crystal, space group, theory, calculated bandgap energy [eV]
Hf6IrCo, I4/mmm, r2SCAN, 0.00